A C atom (in CH3Ga; bonded to 3 H and Ga) of reacted GaMe3 (split into CH3Ga (on Ga and N) and 2 × CH3 (on Ga)) on bare GaN(10-10) (coverage 1.01 per nm²) was studied in HSE06 ΔSCF on r2SCAN+rVV10 geometries (remark: its lab check passed, but had no case like this; other products may be lower), where its core-level C 1s binding energy (from the vacuum level of the adsorbate-free surface, calibrated to one measured line) equals 289.77 eV.

The band of the torsion of CH3 bonded to N (mixed with the skeletal bend at Hf bonded to three N and O; 3 modes per cell) at the reacting site after the step O-H* + Hf(NMe2)4 → O-Hf(NMe2)3* + HNMe2 on β-Si3N4(0001) surface terminated with 6.0 OH and 6.0 NH per nm² (simulation cell of 1.5 nm²) was studied in rev-vdW-DF2 (remark: such values missed their lab check in r2SCAN+rVV10; the product may have lower forms; less sure, as it couples to atoms that were held), where its harmonic wavenumber (intensity-weighted mean) equals 311 cm-1.

Within LDA, monoclinic (P21/c) HfO2 with Al on 3.12% of the cation sites and P on 3.12% of the cation sites (stress-free, one quasi-random Hf30AlPO64 cell) (remark: not checked against measurements) is found to have a mean optical permittivity of 4.88.

Nb on Hf's site next to interstitial H in monoclinic HfO2 in P21/c (charge -1, spin 1/2, about C1 symmetry, nucleus: H with 1 Nb at 1.76 Å and 1 Hf at 2.26 Å, part of the defect, 1.76 Å from the atom with the most spin) was studied in DD-PBE0 on HSE06 geometries, where its isotropic ¹H hyperfine coupling a equals -41.9 MHz, its axial ¹H hyperfine coupling b (A∥ = a + 2b) equals 9.06 MHz and its net spin on the atom (in its Voronoi cell) equals -0.005 electrons.